First-principles data

| crystal | case | theory | remark | onset of the O K-edge absorption (where the cross-section reaches 0.25 Mb) [eV] | centroid of the O K-edge absorption (over 528 to 548 eV) [eV] | peak energy of the O K-edge absorption (1st of 2 peaks) [eV] | peak energy of the O K-edge absorption (2nd of 2 peaks) [eV] |
|---|---|---|---|---|---|---|---|
| low-density amorphous structure of InGaZnO$_{4}$ at 5.24 grams per cubic centimetre | O atom (neighbours Ga at 1.92 Å (which has 4 O), Ga at 1.94 Å (4 O), Zn at 2.00 Å (3 O), Zn at 2.34 Å (4 O); 2.68 Å from the defect) at an O vacancy (charge 0; the missing O was bonded to 2 In and 2 Zn; nearest metals In at 1.7 Å, Zn at 1.9 Å, In at 2.1 Å, Zn at 2.1 Å and Ga at 3.4 Å), broadening = 1 eV, energy calibrated to expt. ZnO peak | LAK with a full core hole on r²SCAN geometries | such values missed their lab check; a learned potential made the glass | 532.26 | 538.76 | 533.9 | 542.0 |